Simulation summary

Within r2SCAN+rVV10, Ag2CdSnSe4 (I-4, no. 82) is found to have a formation energy of -0.39 eV per atom. When Ag2CdSnSe4 (orthorhombic, Cmc21) is measured, the formation enthalpy is -0.3897 eV/atom (298 K, EMF).
Tl3TaS4 (I-43m) was studied in rev-vdW-DF2, where its formation energy equals -0.71 eV per atom.
Ba2ZrReO6 (P-6m2, no. 187) was studied in r2SCAN meta-GGA, where its formation energy equals -2.89 eV per atom.
TiCoP (Pnma) was studied in r2SCAN meta-GGA, where its formation energy equals -1.13 eV per atom.
Within r2SCAN+rVV10, Cu3MoCl6 (R-3) is found to have a formation energy of -0.78 eV per atom.
Within DFT (PBE), TiV2Cr (F-43m) is found to have a formation energy of 0.06 eV per atom.
LuAuP (P6_3/mmc, no. 194) was studied in r2SCAN meta-GGA, where its formation energy equals -0.96 eV per atom.
Within r2SCAN meta-GGA, V6ReSb (Pm-3, no. 200) is found to have a formation energy of -0.21 eV per atom.
Within r2SCAN+U, CsNiVF6 (Imma, no. 74) is found to have a formation energy of -2.94 eV per atom.
Within HSEsol, RbKGeF6 (P63mc) is found to have a formation energy of -2.91 eV per atom.
Ta4V3W6Al3 (Pmm2) was studied in r2SCAN meta-GGA, where its formation energy equals -0.11 eV per atom.
AgZnSi3As5 (P1) was studied in r2SCAN meta-GGA, where its formation energy equals -0.12 eV per atom.
Lu2Cr3O12 (R32, no. 155) (treated as non-magnetic) was studied in r2SCAN+U, where its formation energy equals -2.36 eV per atom.
Within r2SCANh, LuCd2TaO6 (R-3, no. 148) is found to have a formation energy of -2.60 eV per atom.
Within r2SCAN+U, LuZnFeO4 (R3m, no. 160) is found to have a formation energy of -2.48 eV per atom.
BaCdO2 (Pnma) was studied in HSE06 hybrid DFT, where its formation energy equals -1.84 eV per atom.